Crystal	Space group	System	Theory	Result
orthorhombic calcium titanium trioxide	Pnma	under biaxial strain of +2% in the (001) plane, other dimensions fixed	rigid-ion Morse (force field)	strain energy 11.57 meV/atom; ⟨σ_∥⟩ (tension positive) 7.852 GPa
K₂Te (dipotassium telluride)	Fm3̄m	+1.8% shear deformation between [001] and [110]	SCAN	strain energy 0.339 meV/atom; shearing stress 0.124 GPa
GeSc₂Te₄	I4̄m2	+2.4% isotropic strain within the (001) plane	PBEsol	strain energy 13.61 meV/atom; ⟨σ_∥⟩ (tension positive) 3.035 GPa
Ge5Si3	Cm	-3% uniaxial strain along [010]	AM05	strain energy 9.310 meV/atom; σ (uniaxial, tension positive) -4.466 GPa
ordered In₀.₅Al₀.₅BN₂	Pm	+1% isotropic strain within the (010) plane	r²SCAN	strain energy 2.738 meV/atom; ⟨σ_∥⟩ (tension positive) 4.554 GPa
HfO₆SnSr₂	I4/m	uniaxial strain ε = +1% along [110]	LDA	strain energy 1.031 meV/atom; σ (uniaxial, tension positive) 2.542 GPa
AlGaV2Se8	C2	+1.5% biaxial strain in the (001) plane, other dimensions held	CHGNet 0.3.0 (machine-learned potential)	strain energy 0.788 meV/atom; ⟨σ_∥⟩ (tension positive) 0.270 GPa
SiO₂ (silicon(IV) oxide)	Cmcm	+0.5% isotropic strain within the (100) plane	r²SCAN	strain energy 0.335 meV/atom; ⟨σ_∥⟩ (tension positive) 0.097 GPa
CrMo₂N₆Ta₃	C2/m	-1.5% isotropic strain within the (001) plane	PET-OMat-S (machine-learned potential)	strain energy 7.777 meV/atom; ⟨σ_∥⟩ (tension positive) -8.513 GPa
AsGa₃Sb₂	P3m1	-0.75% isotropic strain within the (0001) plane	MACE-MPA-0 (machine-learned potential)	strain energy 1.087 meV/atom; ⟨σ_∥⟩ (tension positive) -0.842 GPa
C₃GeSi₄	Cm	uniaxial strain ε = -1.5% along [010]	MACE-MPA-0 (machine-learned potential)	strain energy 2.092 meV/atom; σ (uniaxial, tension positive) -3.489 GPa
ordered Ge₀.₇₅Si₀.₂₅	R3m	+1.2% isotropic strain within the (112̄0) plane	PBE	strain energy 3.230 meV/atom; ⟨σ_∥⟩ (tension positive) 1.824 GPa